cubic Zr$_{4}$PN$_{3}$ (space group Pm$\bar{3}$m, no. 221)
functional: PET-OMAD-S (machine-learned potential)
shear modulus (Hill average): 104.5 GPa
Young's modulus (Hill average): 267.7 GPa
highest zone-centre vibration of the computed cell: 550.4 cm⁻¹
energy of mixing from ZrP and ZrN in the Fm-3m structure: 295.4 meV/atom
Poisson's ratio (Hill average): 0.281
longitudinal speed of sound in a polycrystal: 7.132 km/s